DFT results

The reaction C6H4N3* + H2 → benzotriazole + H* at a full inhibitor layer of benzotriazole (bound by benzotriazole + OH* → C6H4N3* + H2O; 3.6 per nm²) on amorphous Al<sub>2</sub>O<sub>3</sub> with 7.2 OH per 100 Å² of surface (1.11 nm² supercell) was studied in r2SCAN+rVV10 (remark: one patch of a glass that a learned potential made; other bonds change too; the slab has a lower form), where its Bader charge of the reacting Al atom at the transition state equals 2.58 e.